Relaxed structures from a DFT study of a Si dangling bond (backed by three Si, a centre of the Pb family) near the interface of Si4O5N2 on Si(001)

They can include metastable forms and reference structures, such as a clean host or a free molecule. Learned potentials proposed many of the starting structures, and made any amorphous part.

A reaction's end (H6N22O54Si154, charge +1, net moment 1 μB), relaxed in r2SCAN:
236
Lattice="11.5491 0 0 0 11.5491 0 -0.5436 -0.5228 28.8671" pbc="T T T"
O 10.912 7.295 0.162
O 3.306 11.325 0.32
O 0.399 11.352 0.299
Si 10.305 11.415 0.497
Si 9.297 3.841 0.57
O 5.154 6.023 0.591
Si 4.948 11.25 0.625
Si 2.2 3.556 0.659
Si 4.574 7.533 0.652
Si 5.2 3.282 0.827
Si 9.468 7.446 1.004
Si 2.273 7.588 1.009
Si 1.849 11.352 1.118
Si 9.56 1.787 1.807
O 5.553 8.071 1.841
Si 5.473 5.236 2.036
Si 1.792 5.527 2.018
Si 9.551 9.579 1.957
Si 5.486 1.455 2.135
Si 1.838 1.826 2.233
Si 9.377 5.515 2.228
Si 5.533 9.663 2.285
Si 1.818 9.422 2.374
Si 7.584 1.722 3.26
Si 11.351 1.861 3.407
Si 7.389 5.607 3.415
Si 11.402 5.561 3.424
Si 7.616 9.655 3.386
Si 3.648 5.563 3.501
Si 11.338 9.457 3.509
Si 3.697 1.726 3.629
Si 3.686 9.568 3.736
Si 7.494 3.652 4.73
Si 7.496 7.614 4.7
Si 7.58 -0.063 4.814
Si 11.352 7.501 4.808
Si 11.359 11.451 4.777
Si 3.696 3.69 4.911
Si 11.375 3.706 4.855
Si 3.695 7.515 4.869
Si 3.638 11.45 5.048
Si 9.403 7.537 6.131
Si 1.662 -0.109 6.248
Si 9.474 -0.1 6.187
Si 1.742 3.688 6.231
Si 5.641 3.678 6.211
Si 9.41 3.706 6.159
Si 1.731 7.538 6.181
Si 5.638 7.561 6.179
Si 5.655 11.432 6.215
Si 5.645 5.633 7.547
Si 9.412 5.636 7.536
Si 1.702 9.481 7.528
Si 5.613 9.488 7.543
Si 9.438 9.485 7.503
Si 1.718 1.787 7.606
Si 5.621 1.773 7.587
Si 9.449 1.8 7.565
Si 1.74 5.634 7.572
Si 3.675 1.762 8.913
Si 7.53 1.768 8.938
Si 3.694 5.643 8.909
Si 7.528 5.639 8.947
Si 11.348 5.641 8.919
Si 3.644 9.505 8.859
Si 7.531 9.5 8.901
Si 11.351 9.494 8.895
Si 11.359 1.788 8.952
Si 3.655 7.609 10.244
Si -0.182 -0.152 10.303
Si 3.655 -0.16 10.272
Si 7.516 -0.15 10.312
Si -0.182 3.706 10.287
Si 3.682 3.687 10.252
Si 7.515 3.689 10.274
Si -0.182 7.598 10.264
Si 7.523 7.597 10.273
Si 1.767 3.674 11.623
Si 5.589 3.695 11.627
Si 9.432 3.652 11.614
Si 1.742 7.58 11.642
Si 9.454 7.623 11.62
Si 5.574 7.678 11.604
Si 1.759 -0.162 11.672
Si 5.557 -0.15 11.654
Si 9.448 -0.147 11.673
Si 9.46 5.629 12.827
Si 5.534 5.712 12.838
Si 1.754 5.608 12.944
Si 1.742 1.767 13.038
Si 5.559 1.765 13.013
Si 9.431 1.765 13.051
Si 1.796 9.48 13.074
Si 5.607 9.542 13.11
Si 9.437 9.508 13.071
Si 7.505 5.786 14.043
Si -0.223 5.475 14.216
Si 3.688 5.713 14.295
Si -0.18 1.713 14.42
Si 7.472 1.726 14.385
Si 3.658 1.831 14.425
Si -0.159 9.448 14.392
Si 3.699 9.492 14.528
Si 7.548 9.635 14.513
Si 7.304 3.863 15.278
Si -0.149 7.388 15.518
Si 7.517 7.561 15.59
Si 3.62 3.833 15.717
Si -0.185 -0.21 15.829
Si 3.727 -0.059 15.839
Si 11.235 3.631 15.773
Si 3.743 7.504 15.878
Si 7.618 -0.013 16.063
Si 9.035 3.87 16.746
Si 5.617 4.459 16.812
Si 9.47 7.093 16.775
Si 1.651 4.45 16.893
Si 1.676 6.955 16.912
Si 5.779 6.811 16.961
Si 1.75 0.023 17.053
Si 5.582 -0.045 17.322
N 9.271 5.434 17.405
Si 9.673 -0.04 17.494
O 8.298 2.765 17.787
H 1.81 2.457 17.954
O 1.345 7.843 18.247
O 5.358 10.101 18.21
N 5.649 1.335 18.448
O 1.879 3.344 18.401
O 6.026 3.946 18.355
N 9.763 7.632 18.414
O 6.276 6.975 18.52
O 9.48 10.232 18.478
O 10.242 1.115 18.556
Si 6.898 2.597 18.62
Si 9.684 6.005 18.942
Si 1.847 -0.094 19.397
O 11.127 5.442 19.437
Si 9.382 8.927 19.432
N 3.56 -0.128 19.631
O 3.411 8.648 19.563
Si 4.433 9.914 19.557
Si 1.804 8.364 19.704
Si 4.549 1.289 19.811
Si 7.131 7.053 19.901
N 1.025 1.425 20.019
N 7.796 8.656 20.022
Si 10.831 1.285 20.074
O 7.408 2.312 20.12
Si 1.901 2.936 20.117
N 8.479 5.91 20.125
N 1.179 9.97 20.084
N 3.481 2.497 20.584
O 1.359 7.084 20.682
O 7.558 -0.311 20.806
O 1.346 4.295 20.846
Si 0.426 5.707 20.799
O 10.373 8.991 20.772
O 5.413 9.69 20.819
O 10.564 -0.046 20.932
O 10.15 2.487 20.921
H 6.136 6.821 20.947
Si 7.018 9.734 21.083
Si 7.06 1.174 21.247
Si -0.119 10.167 21.212
N 5.377 1.148 21.357
Si 9.007 5.636 21.736
N 10.754 5.84 22.024
H 2.919 0.495 22.102
Si 3.898 1.582 22.107
O 8.611 4.148 22.227
Si 9.249 2.67 22.29
O 8.002 1.638 22.471
O 8.104 6.703 22.547
O 7.322 9.271 22.614
O 0.537 10.371 22.685
Si 7.233 7.814 23.329
O 5.646 7.427 23.367
O 10.183 2.459 23.577
O 3.954 2.04 23.662
Si 10.965 6.154 23.722
H 1.137 4.601 23.819
O 10.822 7.741 24.058
Si 1.01 10.892 24.181
H 7.071 4.377 24.333
N 0.863 5.444 24.308
O 3.231 8.095 24.332
O 2.519 -0.067 24.374
O 9.639 5.535 24.444
O 0.061 0.565 24.629
Si 4.709 7.511 24.689
Si 3.584 1.033 24.939
N 7.843 7.745 24.925
Si 10.491 1.673 24.957
N 0.88 9.485 25.134
N 7.107 4.95 25.165
Si 8.383 6.079 25.323
Si 10.907 8.751 25.339
O 4.92 0.266 25.428
O 4.599 6.025 25.369
O 9.793 9.916 25.417
Si 2.202 8.503 25.542
O 9.21 0.922 25.6
N 5.382 8.617 25.822
O 11.006 2.793 25.986
Si 1.349 5.545 25.97
Si 7.062 8.828 26.041
N 7.277 10.55 26.023
O 3.027 1.948 26.146
Si 5.73 5.142 26.165
O 1.804 7.076 26.2
Si 8.904 11.012 26.239
O 2.477 4.466 26.393
Si 5.94 -0.083 26.662
O 10.875 7.907 26.71
O 2.963 9.378 26.655
N 5.097 3.669 26.792
N 8.871 6.145 26.945
Si 3.404 3.288 27.022
N 0.009 5.255 27.017
Si 4.458 9.1 27.175
O 6.497 1.298 27.304
Si -0.39 3.618 27.362
O 6.293 6.033 27.412
Si 10.458 6.508 27.428
O 7.46 8.377 27.555
O 9.235 11.006 27.829
Si 6.083 2.753 27.929
N 5.104 10.537 27.884
Si 7.626 6.789 27.95
O 0.729 2.826 28.203
O 4.379 7.885 28.22
O 9.894 3.598 28.332
O 7.436 3.452 28.472
H 1.211 7.311 28.521
N 3.194 2.989 28.735

A reaction's end (H6N22O54Si154, charge +1, net moment 1 μB), relaxed in r2SCAN:
236
Lattice="11.5491 0 0 0 11.5491 0 -0.5436 -0.5228 28.8671" pbc="T T T"
O 10.911 7.286 0.169
O 3.307 11.326 0.322
O 0.399 11.351 0.297
Si 10.306 11.417 0.503
Si 9.298 3.838 0.557
O 5.151 6.023 0.587
Si 4.948 11.254 0.629
Si 2.192 3.557 0.659
Si 4.573 7.534 0.652
Si 5.191 3.28 0.827
Si 9.468 7.447 1.011
Si 2.273 7.587 1.011
Si 1.849 11.351 1.118
Si 9.562 1.789 1.807
O 5.555 8.07 1.838
Si 5.472 5.235 2.032
Si 1.794 5.526 2.02
Si 9.554 9.58 1.96
Si 5.487 1.457 2.136
Si 1.838 1.825 2.232
Si 9.385 5.508 2.222
Si 5.537 9.661 2.285
Si 1.82 9.422 2.374
Si 7.586 1.72 3.259
Si 11.353 1.859 3.407
Si 7.393 5.6 3.408
Si 11.406 5.558 3.424
Si 7.619 9.651 3.386
Si 3.651 5.561 3.5
Si 11.341 9.454 3.51
Si 3.698 1.723 3.629
Si 3.69 9.565 3.735
Si 7.497 3.648 4.728
Si 7.501 7.606 4.695
Si 7.584 -0.067 4.813
Si 11.357 7.498 4.806
Si 11.364 11.448 4.776
Si 3.699 3.687 4.909
Si 11.38 3.703 4.853
Si 3.7 7.512 4.868
Si 3.642 11.447 5.048
Si 9.408 7.532 6.128
Si 1.667 -0.113 6.247
Si 9.479 -0.105 6.185
Si 1.746 3.683 6.229
Si 5.644 3.672 6.207
Si 9.416 3.701 6.153
Si 1.736 7.534 6.179
Si 5.643 7.554 6.176
Si 5.659 11.427 6.215
Si 5.65 5.625 7.543
Si 9.42 5.629 7.53
Si 1.709 9.475 7.526
Si 5.62 9.481 7.542
Si 9.446 9.479 7.498
Si 1.725 1.783 7.604
Si 5.627 1.769 7.585
Si 9.457 1.795 7.56
Si 1.745 5.628 7.569
Si 3.681 1.758 8.912
Si 7.539 1.764 8.931
Si 11.365 1.784 8.949
Si 3.699 5.635 8.905
Si 7.536 5.627 8.937
Si 11.355 5.633 8.915
Si 3.65 9.498 8.859
Si 7.542 9.492 8.898
Si 11.357 9.487 8.893
Si 3.66 7.599 10.241
Si -0.175 -0.158 10.298
Si 3.662 -0.164 10.27
Si 7.527 -0.153 10.303
Si -0.174 3.7 10.285
Si 3.687 3.682 10.252
Si 7.527 3.682 10.269
Si -0.174 7.589 10.26
Si 7.535 7.581 10.261
Si 5.57 -0.154 11.643
Si 9.442 3.646 11.614
Si 1.772 3.67 11.625
Si 5.602 3.692 11.619
Si 1.746 7.566 11.642
Si 9.462 7.6 11.614
Si 5.588 7.661 11.587
Si 1.764 -0.166 11.669
Si 9.456 -0.15 11.668
Si 9.485 5.614 12.841
Si 5.551 5.705 12.834
Si 1.747 1.761 13.039
Si 5.57 1.762 13.001
Si 1.759 5.598 12.955
Si 9.436 9.493 13.046
Si 9.448 1.76 13.053
Si 1.8 9.473 13.065
Si 5.622 9.525 13.082
Si 7.522 5.782 14.042
Si -0.207 5.45 14.25
Si 3.707 5.699 14.287
Si -0.17 1.724 14.435
Si 7.481 1.737 14.374
Si 3.672 1.838 14.411
Si -0.17 9.421 14.365
Si 3.722 9.471 14.496
Si 7.552 9.616 14.496
Si 7.328 3.867 15.289
Si -0.128 7.383 15.523
Si 7.539 7.554 15.596
Si 3.629 3.828 15.715
Si -0.219 -0.236 15.791
Si 3.763 -0.074 15.788
Si -0.263 3.617 15.842
Si 3.752 7.498 15.859
Si 7.6 -0.019 16.03
Si 9.059 3.87 16.757
Si 5.621 4.459 16.8
Si 9.497 7.094 16.786
Si 1.765 -0.213 16.933
Si 1.701 6.897 16.89
Si 1.729 4.411 17.009
Si 5.787 6.81 16.95
Si 5.582 -0.046 17.312
N 9.295 5.436 17.422
Si 9.628 -0.067 17.451
O 8.287 2.783 17.801
O 5.374 10.101 18.21
O 1.391 7.773 18.252
N 5.637 1.339 18.436
O 6.008 3.954 18.356
N 9.79 7.635 18.434
O 10.143 1.104 18.536
O 2.057 3.773 18.523
O 6.28 6.985 18.514
O 9.462 10.229 18.468
H 0.876 1.804 18.621
Si 6.882 2.609 18.616
Si 9.7 6.006 18.959
Si 1.89 -0.221 19.227
Si 9.382 8.934 19.433
O 11.133 5.435 19.479
N 3.557 -0.137 19.602
N 0.963 1.606 19.628
O 3.435 8.638 19.572
Si 4.454 9.905 19.554
Si 1.83 8.325 19.691
Si 4.525 1.299 19.788
Si 7.13 7.058 19.896
Si 10.755 1.334 20.016
Si 1.992 3.175 20.014
N 7.8 8.661 20.03
N 1.194 9.944 20.04
O 7.372 2.318 20.124
N 8.48 5.92 20.131
N 3.449 2.499 20.579
O 1.353 7.106 20.718
O 7.563 -0.297 20.822
Si 0.421 5.727 20.844
O 10.358 9.072 20.779
O 5.422 9.704 20.825
O 10.748 0.045 20.949
O 10.099 2.503 20.906
H 6.133 6.828 20.941
O 1.348 4.334 20.988
Si 7.027 9.742 21.092
Si 7.022 1.181 21.249
Si -0.063 10.177 21.199
N 5.335 1.135 21.342
Si 8.995 5.655 21.746
N 10.733 5.871 22.045
H 2.847 0.518 22.076
Si 3.855 1.586 22.089
O 8.594 4.167 22.238
Si 9.21 2.684 22.295
O 7.958 1.66 22.476
O 8.086 6.716 22.555
O 7.323 9.284 22.625
O 0.596 10.332 22.671
Si 7.223 7.827 23.34
O 5.635 7.445 23.372
O 3.933 2.033 23.646
O 10.162 2.453 23.562
Si 10.949 6.168 23.74
H 1.182 4.668 23.781
O 10.799 7.754 24.076
Si 1.019 10.879 24.176
H 7.062 4.385 24.34
N 0.853 5.464 24.313
O 3.221 8.101 24.342
O 2.523 -0.074 24.378
O 9.628 5.539 24.458
O 0.051 0.553 24.574
Si 4.701 7.522 24.697
Si 3.582 1.035 24.936
Si 10.495 1.668 24.94
N 7.832 7.753 24.935
N 0.873 9.487 25.144
N 7.097 4.957 25.172
Si 8.372 6.087 25.334
O 4.923 0.279 25.424
O 4.592 6.035 25.373
Si 10.899 8.758 25.358
O 9.787 9.922 25.432
O 9.22 0.927 25.603
Si 2.195 8.504 25.556
N 5.375 8.629 25.827
O 11.039 2.782 25.961
Si 1.343 5.549 25.973
Si 7.055 8.839 26.05
N 7.274 10.56 26.027
O 3.023 1.953 26.139
Si 5.721 5.151 26.172
O 1.803 7.077 26.217
Si 8.901 11.022 26.249
O 2.47 4.468 26.391
Si 5.937 -0.073 26.664
O 10.873 7.91 26.726
O 2.956 9.385 26.663
N 5.089 3.676 26.794
Si 3.397 3.291 27.022
N -0.004 5.252 27.011
N 8.862 6.154 26.954
Si 4.452 9.11 27.181
O 6.497 1.309 27.302
Si -0.395 3.608 27.344
O 6.285 6.044 27.416
Si 10.452 6.506 27.434
O 7.451 8.386 27.564
O 9.228 11.017 27.837
Si 6.073 2.76 27.932
N 5.1 10.548 27.884
Si 7.618 6.798 27.96
O 0.715 2.829 28.208
O 4.375 7.893 28.223
O 9.866 3.566 28.281
O 7.416 3.465 28.489
H 1.208 7.308 28.524
N 3.184 2.988 28.732

A reaction's end (H6N22O54Si154, charge +1, net moment 1 μB), relaxed in r2SCAN:
236
Lattice="11.5491 0 0 0 11.5491 0 -0.5436 -0.5228 28.8671" pbc="T T T"
O 10.912 7.296 0.165
O 0.398 11.348 0.297
O 3.306 11.321 0.321
Si 10.304 11.414 0.497
Si 9.297 3.842 0.573
O 5.153 6.022 0.589
Si 4.574 7.533 0.65
Si 4.948 11.25 0.622
Si 2.197 3.555 0.654
Si 5.2 3.282 0.826
Si 9.468 7.446 1.006
Si 2.274 7.585 1.01
Si 1.848 11.348 1.117
Si 9.562 1.786 1.808
O 5.557 8.07 1.835
Si 5.473 5.236 2.035
Si 1.792 5.524 2.017
Si 9.553 9.579 1.959
Si 5.488 1.454 2.133
Si 1.839 1.823 2.229
Si 9.377 5.515 2.23
Si 5.536 9.661 2.283
Si 1.819 9.419 2.374
Si 7.585 1.718 3.26
Si 11.354 1.856 3.408
Si 7.389 5.605 3.417
Si 11.404 5.558 3.424
Si 7.617 9.652 3.387
Si 3.649 5.559 3.5
Si 11.34 9.453 3.51
Si 3.698 1.722 3.626
Si 3.69 9.564 3.735
Si 7.497 3.648 4.73
Si 7.499 7.61 4.702
Si 7.584 -0.067 4.816
Si 11.357 7.497 4.809
Si 11.365 11.446 4.779
Si 3.7 3.685 4.909
Si 11.38 3.701 4.854
Si 3.699 7.511 4.869
Si 3.643 11.446 5.047
Si 9.408 7.532 6.133
Si 9.479 -0.106 6.188
Si 1.747 3.682 6.23
Si 5.644 3.672 6.21
Si 9.416 3.7 6.157
Si 1.737 7.533 6.183
Si 5.641 7.555 6.181
Si 5.659 11.427 6.217
Si 1.669 11.434 6.25
Si 5.65 5.625 7.548
Si 9.421 5.628 7.535
Si 1.712 9.474 7.532
Si 5.62 9.482 7.546
Si 9.447 9.479 7.504
Si 1.727 1.782 7.607
Si 5.628 1.768 7.588
Si 9.457 1.794 7.565
Si 1.747 5.627 7.573
Si 3.683 1.758 8.916
Si 7.539 1.763 8.937
Si 3.701 5.634 8.912
Si 7.536 5.628 8.944
Si 11.356 5.633 8.92
Si 3.654 9.497 8.867
Si 7.54 9.491 8.903
Si 11.36 9.486 8.898
Si 11.368 1.782 8.952
Si -0.169 -0.158 10.303
Si 3.664 -0.163 10.275
Si 7.527 -0.156 10.311
Si -0.171 3.698 10.29
Si 3.69 3.68 10.26
Si 7.526 3.682 10.275
Si -0.17 7.588 10.267
Si 3.666 7.598 10.25
Si 7.534 7.583 10.27
Si 9.443 3.644 11.616
Si 1.774 3.667 11.632
Si 5.604 3.688 11.632
Si 1.752 7.57 11.649
Si 9.464 7.606 11.617
Si 5.591 7.659 11.604
Si 1.769 -0.167 11.677
Si 5.57 -0.156 11.653
Si 9.46 -0.155 11.67
Si 9.486 5.616 12.836
Si 5.551 5.699 12.853
Si 1.754 1.759 13.049
Si 5.565 1.757 13.016
Si 1.772 5.599 12.955
Si 9.452 1.755 13.051
Si 1.807 9.474 13.076
Si 5.612 9.527 13.097
Si 9.449 9.495 13.058
Si 7.532 5.778 14.053
Si -0.201 5.469 14.236
Si 3.705 5.693 14.311
Si -0.171 1.709 14.436
Si 7.49 1.711 14.378
Si 3.672 1.827 14.435
Si -0.158 9.429 14.384
Si 3.716 9.474 14.523
Si 7.554 9.616 14.492
Si 7.323 3.844 15.286
Si -0.111 7.385 15.531
Si 7.539 7.561 15.596
Si 3.62 3.818 15.74
Si -0.167 -0.231 15.818
Si 3.728 -0.077 15.822
Si -0.213 3.625 15.803
Si 3.738 7.493 15.88
Si 7.604 -0.038 16.05
Si 9.128 3.956 16.654
Si 5.63 4.466 16.785
Si 9.504 7.135 16.782
Si 5.785 6.819 16.949
Si 1.693 6.886 16.935
Si 1.765 -0.156 17.039
Si 1.723 4.374 17.064
Si 5.565 -0.055 17.317
N 9.296 5.468 17.399
Si 9.668 -0.103 17.454
O 8.377 2.785 17.866
O 5.36 10.105 18.223
H 9.105 2.156 18.281
O 6.093 3.974 18.336
O 1.36 7.814 18.253
N 5.621 1.346 18.435
N 9.787 7.646 18.432
O 1.977 3.641 18.52
O 6.284 6.971 18.509
O 9.518 10.235 18.509
O 10.074 1.174 18.561
Si 6.833 2.589 18.65
Si 9.705 6.017 18.95
Si 1.833 -0.091 19.36
O 11.128 5.428 19.452
Si 9.391 8.925 19.46
N 3.546 -0.127 19.619
O 3.41 8.644 19.574
Si 4.419 9.916 19.563
Si 1.801 8.349 19.706
Si 4.508 1.299 19.808
N 1.01 1.455 19.914
Si 7.133 7.052 19.893
Si 1.903 3.012 20.015
N 7.794 8.659 20.021
Si 10.848 1.305 20.068
O 7.418 2.28 20.106
N 8.483 5.913 20.117
N 1.176 9.965 20.079
N 3.453 2.498 20.574
O 1.352 7.076 20.694
O 7.548 -0.315 20.817
Si 0.433 5.681 20.822
O 10.364 9.002 20.805
O 5.404 9.693 20.823
O 10.578 -0.042 20.885
O 10.127 2.488 20.905
O 1.304 4.263 20.95
H 6.134 6.82 20.935
Si 7.008 9.728 21.087
Si -0.107 10.173 21.209
N 5.355 1.161 21.347
Si 7.035 1.161 21.261
Si 9.007 5.641 21.735
N 10.741 5.851 22.03
H 2.896 0.503 22.098
Si 3.863 1.603 22.093
O 8.603 4.149 22.217
Si 9.239 2.673 22.288
O 7.984 1.648 22.47
O 8.091 6.7 22.543
O 7.315 9.267 22.616
O 0.526 10.401 22.685
Si 7.225 7.809 23.331
O 5.638 7.424 23.367
O 10.176 2.446 23.567
O 3.941 2.048 23.653
Si 10.956 6.156 23.724
H 1.199 4.666 23.772
O 10.805 7.743 24.065
Si 1.006 10.901 24.186
H 7.066 4.376 24.339
N 0.856 5.453 24.309
O 3.226 8.094 24.331
O 2.517 -0.065 24.375
O 9.633 5.532 24.447
O 0.061 0.572 24.647
Si 4.703 7.511 24.69
Si 3.582 1.04 24.931
N 7.836 7.744 24.926
Si 10.483 1.677 24.959
N 0.875 9.486 25.127
N 7.104 4.95 25.169
Si 8.38 6.079 25.326
Si 10.902 8.755 25.341
O 4.92 0.275 25.42
O 4.595 6.026 25.372
O 9.788 9.92 25.418
Si 2.197 8.504 25.541
O 9.201 0.925 25.598
N 5.376 8.618 25.821
O 10.986 2.804 25.983
Si 1.348 5.549 25.968
Si 7.057 8.829 26.041
N 7.272 10.551 26.021
O 3.026 1.952 26.142
Si 5.727 5.144 26.169
O 1.804 7.079 26.206
Si 8.899 11.015 26.24
O 2.476 4.47 26.393
Si 5.935 -0.08 26.657
O 10.873 7.916 26.716
O 2.958 9.383 26.651
N 5.096 3.671 26.794
N 8.869 6.15 26.948
Si 3.402 3.29 27.02
N 0.006 5.261 27.014
Si 4.451 9.103 27.173
O 6.494 1.299 27.301
Si -0.394 3.624 27.36
O 6.291 6.036 27.415
Si 10.457 6.513 27.429
O 7.455 8.38 27.556
O 9.231 11.009 27.83
Si 6.082 2.753 27.928
N 5.1 10.539 27.88
Si 7.624 6.793 27.952
O 0.729 2.829 28.194
O 4.372 7.888 28.218
O 9.899 3.606 28.341
O 7.438 3.449 28.471
H 1.21 7.31 28.523
N 3.193 2.988 28.734
